Calculated properties

Crystal & Symmetry & Case & Functional & Remark & Result \\
\hline
hexagonal Nb$_2$BS & P6$_3$/mmc & - & r2SCAN & - & G-modulus 126 GPa; Young modulus 309 GPa \\
orthorhombic MgBe$_2$Te$_3$ & Cmc2$_1$ & - & r2SCAN & - & ρ 4.53 g/cm^3; decomposition energy (negative if stable) 34 meV atom⁻¹; E$_{coh}$ 3.32 eV/atom \\
NdAgGa3 & I4mm & face: (0 0 1) & r²SCAN+rVV10, with faces that a learned potential relaxed and DFT didn't & - & nanoparticle formation energy ΔE$_f$ at a size of 5 nm, using slab models relaxed only with a machine-learned interatomic potential -0.325 eV/atom \\
rhombohedral Sc$_{24}$In$_7$AsS$_{48}$ & R3 & - & r²SCANh & - & enthalpy of formation -1.81 eV/atom \\
Zn4Se3S & P-43m & interstitial Cl & the study of a defect in DD-RSH-CAM (with r²SCAN's lattice and size correction) & - & DD-RSH-CAM donor transition level below the conduction band minimum 1.57 eV; DD-RSH-CAM acceptor transition level of the defect relative to the valence band maximum 1.65 eV; DD-RSH-CAM depth of the defect's deepest level from the nearer band edge 1.57 eV \\
FeV2Se5 & Cmcm & - & r²SCAN+rVV10 & - & cell volume per atom 21.1 A^3/atom \\
Hf5Zr3N2 & C2/m & (001) surface & r2SCAN & on the Hf3Zr side of (001), next to Hf & r²SCAN barrier height ΔE‡ for dissociating adsorbed H$_2$O 0.07 eV \\
double perovskite Ba$_2$MgWO$_6$ & - & - & r²SCAN+U & - & G-modulus 82 GPa; Young modulus 205 GPa \\
orthorhombic Mn$_2$Ni & Pnma & - & r²SCAN+rVV10 & - & ρ 7.51 g/cm^3; decomposition energy (negative if stable) 37 meV atom⁻¹; E$_{coh}$ 4.10 eV/atom; total density of states (TDOS) at E$_F$ 0.48 per eV per atom \\
BaZn(CN2)2 & Pbca & - & r2SCAN & - & G-modulus 21 GPa; Young modulus 54 GPa \\
tetragonal Sc$_2$IrO$_6$ & P4$_2$/mnm & - & r2SCAN & - & elongation of the Wulff polyhedron 1.44; equilibrium morphology flatness 1; surface area fraction of the dominant form on the equilibrium crystal shape 55 %; ⟨γ⟩_Wulff 1.19 J/m2; formation energy of a 5-nanometer particle -2.300 eV/atom; ECS sphericity 0.90 \\
monoclinic As$_2$SeS$_2$ & P2$_1$/c & sulfur vacancy & the study of a defect in HSE06 (with r²SCAN+rVV10's lattice and size correction) & - & energy distance from the anion vacancy's deepest charge transition level to the closer band edge with the HSE06 hybrid functional 0.41 eV; HSE06 donor ionization energy 1.42 eV \\
orthorhombic Pd$_6$Ag$_5$Sb & Pmmm & - & r2SCAN & - & cell volume per atom 16.3 A^3/atom \\
hexagonal Zr$_2$Fe$_3$Si & P6$_3$/mmc & - & r2SCAN & - & max. atomic moment 2.23 μ_B; saturation magnetisation μ_0M_s 0.59 T; Fermi-level spin polarization magnitude 31 %; energy by which FM order is favored over the best competing order 9 meV per magnetic atom \\
La2RhAl4Si2 & I4/mmm & (001) surface & r2SCAN & - & surface energy σ 0.62 J/m2 \\
trigonal Na$_2$Sn(OH)$_6$ & P$\bar{3}$ & - & r²SCAN+rVV10 & - & enthalpy of formation -1.47 eV/atom \\